Calculations on Al(CH3)3* → Al(CH3)2* + CH3* on hfac-precovered (2.2 nm⁻²) Al-terminated θ-CuAl2(001) (1.83 nm² cell, hfac: hexafluoroacetylacetonate) with optB88-vdW//rev-vdW-DF2 (remark: the same calculation in rev-vdW-DF2 missed its lab check on clean surfaces' barriers; the layer rearranges into a lower form than its reference; the surface itself rearranges; the layer has a lower arrangement that the search missed; counts from the reactant's rearranged layer; the search may have missed a lower arrangement of the layer) yield a reverse E_a relative to isolated adsorbed products of 0.93 eV. Calculations on an adlayer of TiCp on Si/Ti-terminated C54-TiSi2(131) (axes a < b < c) (supercell area of 1.84 nm²) with RPBE//rev-vdW-DF2 (remark: not checked against measurements) yield a ΔE_f per adsorbate at 0.5 nm^-2 vs. Ti(s), CH4(g), H2(g), mean of 4.79 eV, a ΔE_f per adsorbate at 1.1 nm^-2 vs. Ti(s), CH4(g), H2(g), mean of 4.85 eV, a ΔE_f per adsorbate at 1.6 nm^-2 vs. Ti(s), CH4(g), H2(g), mean of 4.88 eV, a ΔE_f per adsorbate at 2.2 nm^-2 vs. Ti(s), CH4(g), H2(g), mean of 4.85 eV, a ΔE_f per adsorbate at 2.7 nm^-2 vs. Ti(s), CH4(g), H2(g), mean of 4.94 eV and a ΔE_f per adsorbate at 3.3 nm^-2 vs. Ti(s), CH4(g), H2(g), mean of 5.15 eV.